Calculated properties

- fluorite CaF2, Y_{Ca}–O_{F} complex, lowest formation energy configuration for each q: HSE06 hybrid DFT (remark: not checked against measurements) defect relaxation volume for q = 0 0.0 Å3, strain derivative of the formation energy in charge state 0 under tensile biaxial strain in the (001) plane 0 meV/%, ∂E_form/∂ε for [110] uniaxial loading with free lateral relaxation, tensile strain positive, charge 0 0 meV/%
- amorphous multicomponent oxide with In, Ga and Zn cations in a mole ratio of 1:4:1, O atom (neighbours Ga at 1.82 Å (which has 4 O), Ga at 1.98 Å (5 O), In at 2.22 Å (5 O)), defect-free, melt-quenched sample 7: HSE06 ΔSCF on r2SCAN geometries (remark: not checked against measurements; a learned potential made the glass) O 1s XPS binding energy shift vs. the mean over O atoms in the defect-free film -0.28 eV
- MoO2Br2* → MoOBr2* + O* on Si-terminated Mo3Si(110) with 8.9 Si/nm² preadsorbed, slab cell with a surface area of 1.35 nm²: harmonic transition-state theory on r2SCAN+rVV10//rev-vdW-DF2 (remark: the same calculation in rev-vdW-DF2 missed its lab check on clean surfaces' barriers; may be too fast, as any rise to the separated fragments isn't counted) log10 of the forward rate coefficient in s⁻¹ at 200 °C 8.9, log10 of the forward rate coefficient in s⁻¹ at 300 °C 9.6, log10 of the forward rate coefficient in s⁻¹ at 400 °C 10.1, log10 of the reaction probability per gas-surface collision at 300 °C 0.0
- silicon (100) surface in the 2×1 reconstruction with one bromine atom at each end of every dimer, etch step (*Si)2(*SiBr)SiBr + NH3(g) → (*Si)2(*SiBr)Si(NH2) + HBr(g) (NH3 replacing Br), A_cell = 1.18 nm²: HSE06-D3(BJ)//r2SCAN+rVV10 with a ωB97M-V cluster correction (remark: not checked against measurements) energy of adsorption before reaction (negative = favourable) -0.17 eV, reaction energy from separated reactants to separated products 0.43 eV, E(adsorbed products) − E(separated reactants) 0.28 eV, energy required to desorb the volatile reaction product 0.15 eV